At the HSE06 hybrid DFT level, Cu3I2Cl (Cc) shows a theoretical Eg^dir of 2.56 eV.
At the r2SCAN+rVV10 level, ThZnPN(0001) (R-3m) shows an ionization potential (same functional as the slab calculation) of 4.96 eV and an EA (slab functional) of 3.63 eV.
According to r2SCAN+rVV10, BaZr2TeS3 (I4/mmm) has a theoretical bandgap energy of 0.00 eV.
According to r2SCAN+rVV10, Ra2Ca2Bi2O (I4/mmm) has a theoretical bandgap energy of 0.71 eV.
At the r2SCAN meta-GGA level, LaPtSi2 (Cmcm) shows a net magnetization of 0.00 μ_B/atom.
According to r2SCAN meta-GGA, YRh6P4 (P-6) has a mass per unit volume of 8.76 g/cc, an atomization energy per atom of 5.56 eV atom⁻¹ and a DOS at the Fermi level of 0.389 per eV per atom.
According to HSE06, with the vacuum from r2SCAN+rVV10, Sn2OIF(021) (Cmme) has an ionisation energy calculated with HSE06 of 5.89 eV and an E_vac − EC (HSE06) of 3.77 eV.
At the r2SCAN meta-GGA level, the (100) surface of LiLu2Ir (Fm-3m) shows a vacuum work function of 2.93 eV.
At the r2SCAN meta-GGA level, PrNiH3 (Cmcm) shows an E_form of -0.50 eV atom⁻¹.
At the B3LYP-D3(BJ) level, GeMe2(SMe)(OMe), 200 °C shows a transition-state (TS) energy for the reaction on oxide of 0.45 eV and a ΔE_rxn on oxide of -0.25 eV.
According to our DFT code (PBEsol), Si: the Si(001) surface with 1 Hf, 1 N and 1 H added, and 1 Si removed, structure 00fe54 has a relative energy (starting structure = 0) of -1.50 eV.
According to VASP (PBEsol with hybrid band edges), a crystal of GaAs with beryllium doping of 10^18.85 per cm³, thermally annealed at 500 °C following 625 °C growth at anion share 1 under hydrogen at 10^−3 bar (remark: in holes, at the solubility limit) has a common logarithm of the doping limit per cubic centimetre of 19.34.
At the DD-r2SCANH with spin-orbit coupling level, Rb2Al2As2O7 (R-3m) shows a difference between the lowest direct and fundamental band gaps (E_dir − Eg) in DD-r2SCANH of 0.04 eV.
At the VASP (PBEsol with hybrid band edges) level, SnS, doped with 10^20.1 cm⁻³ Na, grown at 420 °C with anion share 1 (remark: in holes, at the solubility limit) shows a common logarithm of the doping limit per cubic centimetre of 20.05.
At the r2SCAN+rVV10 level, Y2Te2S (Immm) shows an E_form of -1.86 eV atom⁻¹.
At the r2SCAN meta-GGA level, Mg2In (Cmcm) shows an atomic volume of 22.8 Å³/atom.